PBEsol gives Ge3SSe2 (#15) a mean distance from the Ge site to its 6 nearest neighbours of 2.745 Å.